Simulation summary

* CsCdZnF6 (Imma): DFT-r2SCAN electrons per atom (filled shells, Cs 5p) 6.0, band centre from the Fermi level (filled shells, Cs 5p) -5.08 eV, electrons per atom (filled shells, Cd 4d) 9.9, band centre from the Fermi level (filled shells, Cd 4d) -5.23 eV, electrons per atom (filled shells, Zn 3d) 9.7, band centre from the Fermi level (filled shells, Zn 3d) -4.39 eV